Calculated properties

Q: What does HSE06 give for Cu incorporated on the In sublattice in tetragonal InAlP$_2$ in P-4m2, #115 (remark: this charge state isn't settled)?
A: The shortest Cu–P bond length, q = +1 is 2.34 Å and the Cu off-site displacement, q = +1 is 0.01 Å.